First-principles data

Rh2YSi (space group No. 194) by r2SCAN -> electrons per atom (filled shells, Y 4d) 2.0, band centre from the Fermi level (filled shells, Y 4d) -2.53 eV, electrons per atom (filled shells, Rh 4d) 8.4, band centre from the Fermi level (filled shells, Rh 4d) -2.86 eV, electrons per atom (filled shells, Si 3p) 2.7, band centre from the Fermi level (filled shells, Si 3p) -4.09 eV
Sr6N3ClF2 (space group P-3m1) by r2SCAN -> electrons per atom (filled shells, N 2p) 4.9, band centre from the valence band top (filled shells, N 2p) -0.34 eV, electrons per atom (filled shells, Cl 3p) 5.7, band centre from the valence band top (filled shells, Cl 3p) -4.85 eV, electrons per atom (filled shells, F 2p) 5.8, band centre from the valence band top (filled shells, F 2p) -6.04 eV